| Crystal | Space group | Case | Method | Band gap Eg used in the calculation (HSE06 including spin–orbit interaction, overlap counted as negative) [eV] |
|---|---|---|---|---|
| Li4SrSb2 | No. 194 | temperature: 600, bands: hse06, doping: 20 | r2SCAN's bands fitted to HSE06's (with spin-orbit coupling) | 0.90 |